First-principles data

Q: What does DFT (r2SCAN) give for gallium-site lead (2-fold site) in SrNi2Ga9 in P6/mmm (1 of 18 replaced) (remark: doubtful: the cell's symmetry or starting geometry may have kept it from a lower structure)?
A: The ΔE_sub is 1.66 eV.

Q: What does DFT (PBEsol) give for nitrogen-site boron (next to 6 W) in W2MoN3 in P-6m2 (1 of 12 replaced)?
A: The ΔE_sub is -1.04 eV.

Q: What does optB88-vdW give for yttrium-site zirconium in YB4 in P4/mbm (1 of 8 replaced) (remark: doubtful: it includes the strain energy of another functional's geometry)?
A: The ΔE_sub is 1.04 eV.

Task: estimate the PET-OMat-S (machine-learned potential) result for iron-site chromium in V3Fe in Pm-3n (1 of 8 replaced).
Answer: ΔE_sub 0.66 eV